First-principles data

Within r2SCAN meta-GGA, NiRh₅ (No. 47) is found to have a nickel 3d occupation number per atom of 8.7, a centre of gravity of the occupied Ni 3d states with respect to the Fermi energy of -2.19 eV, a rhodium 4d occupation number per atom of 8.2 and a centre of gravity of the occupied Rh 4d states with respect to the Fermi energy of -3.13 eV.

Within r2SCAN meta-GGA, Y₄Ni₃Pd (No. 25) is found to have an yttrium 4d occupation number per atom of 2.1, a centre of gravity of the occupied Y 4d states with respect to the Fermi energy of -2.01 eV, a nickel 3d occupation number per atom of 8.9, a centre of gravity of the occupied Ni 3d states with respect to the Fermi energy of -1.72 eV, a palladium 4d occupation number per atom of 9.3 and a centre of gravity of the occupied Pd 4d states with respect to the Fermi energy of -3.71 eV.

RuIr2Sn7 (Fmm2) was studied in r2SCAN meta-GGA, where its tin 5p occupation number per atom equals 2.5 and its centre of gravity of the occupied Sn 5p states with respect to the Fermi energy equals -3.90 eV.

Within r2SCAN meta-GGA, Cu₉Al₄ (No. 215) is found to have a copper 3d occupation number per atom of 9.7, a centre of gravity of the occupied Cu 3d states with respect to the Fermi energy of -3.60 eV, an aluminum 3p occupation number per atom of 2.7 and a centre of gravity of the occupied Al 3p states with respect to the Fermi energy of -4.02 eV.

YAu₄In (No. 65) was studied in r2SCAN meta-GGA, where its yttrium 4d occupation number per atom equals 2.3, its centre of gravity of the occupied Y 4d states with respect to the Fermi energy equals -3.08 eV, its gold 5d occupation number per atom equals 9.6, its centre of gravity of the occupied Au 5d states with respect to the Fermi energy equals -4.69 eV, its indium 5s occupation number per atom equals 1.3 and its centre of gravity of the occupied In 5s states with respect to the Fermi energy equals -6.05 eV.

Within r2SCAN meta-GGA, Sc₂Mn₄Ni₃C₃ (No. 15) is found to have a carbon 2p occupation number per atom of 3.4 and a centre of gravity of the occupied C 2p states with respect to the Fermi energy of -4.40 eV.

CuNiTe2 (P-4m2) was studied in r2SCAN+rVV10, where its copper 3d occupation number per atom equals 9.7, its centre of gravity of the occupied Cu 3d states with respect to the Fermi energy equals -3.26 eV, its nickel 3d occupation number per atom equals 8.9, its centre of gravity of the occupied Ni 3d states with respect to the Fermi energy equals -1.76 eV, its tellurium 5s occupation number per atom equals 1.9 and its centre of gravity of the occupied Te 5s states with respect to the Fermi energy equals -11.63 eV.

SrThNb₂O₈ (No. 82) was studied in r2SCAN meta-GGA, where its oxygen 2p occupation number per atom equals 4.8 and its oxygen 2p band centre (filled states only, valence band top at zero) equals -1.86 eV.

CaZn₂In (No. 51) was studied in r2SCAN meta-GGA, where its zinc 3d occupation number per atom equals 10, its centre of gravity of the occupied Zn 3d states with respect to the Fermi energy equals -7.84 eV, its indium 5s occupation number per atom equals 1.5, its centre of gravity of the occupied In 5s states with respect to the Fermi energy equals -5.63 eV, its indium 5p occupation number per atom equals 3.0 and its centre of gravity of the occupied In 5p states with respect to the Fermi energy equals -2.49 eV.

Within r2SCAN+rVV10, C20H34N2NiO10 (P-1) is found to have a carbon 2p occupation number per atom of 2.7, a carbon 2p band centre (filled states only, valence band top at zero) of -5.78 eV, an oxygen 2p occupation number per atom of 4.7 and an oxygen 2p band centre (filled states only, valence band top at zero) of -4.36 eV.

GdWN3 (P21/m) was studied in r2SCAN meta-GGA, where its nitrogen 2p occupation number per atom equals 4.1 and its nitrogen 2p band centre (filled states only, valence band top at zero) equals -2.48 eV.

CoNi₃Si₄ (No. 11) was studied in r2SCAN meta-GGA, where its cobalt 3d occupation number per atom equals 8.1, its centre of gravity of the occupied Co 3d states with respect to the Fermi energy equals -2.23 eV, its nickel 3d occupation number per atom equals 8.9, its centre of gravity of the occupied Ni 3d states with respect to the Fermi energy equals -2.95 eV, its silicon 3p occupation number per atom equals 2.9 and its centre of gravity of the occupied Si 3p states with respect to the Fermi energy equals -4.60 eV.

Within r2SCAN meta-GGA, Nb₁₄PtSn (No. 65) is found to have a niobium 4d occupation number per atom of 4.2, a centre of gravity of the occupied Nb 4d states with respect to the Fermi energy of -1.78 eV, a platinum 5d occupation number per atom of 8.8, a centre of gravity of the occupied Pt 5d states with respect to the Fermi energy of -4.06 eV, a tin 5s occupation number per atom of 1.2 and a centre of gravity of the occupied Sn 5s states with respect to the Fermi energy of -8.46 eV.

Within r2SCAN+U, Sr₂CuPdO₅ (No. 36) is found to have a copper 3d occupation number per atom of 9.2, a copper 3d band centre (filled states only, valence band top at zero) of -3.68 eV, a palladium 4d occupation number per atom of 8.0, a palladium 4d band centre (filled states only, valence band top at zero) of -4.04 eV, an oxygen 2p occupation number per atom of 5.1 and an oxygen 2p band centre (filled states only, valence band top at zero) of -2.66 eV.

Within r2SCAN meta-GGA, LaSc₂Au₄Zn (No. 166) is found to have a lanthanum 5d occupation number per atom of 2.2, a centre of gravity of the occupied La 5d states with respect to the Fermi energy of -2.22 eV, a lanthanum 4f occupation number per atom of 0.2, a centre of gravity of the occupied La 4f states with respect to the Fermi energy of -2.21 eV, a scandium 3d occupation number per atom of 1.9 and a centre of gravity of the occupied Sc 3d states with respect to the Fermi energy of -2.46 eV.

Within r2SCAN meta-GGA, Ba4YCu3O9 (Pm-3n) is found to have an oxygen 2p occupation number per atom of 5.2 and a centre of gravity of the occupied O 2p states with respect to the Fermi energy of -2.71 eV.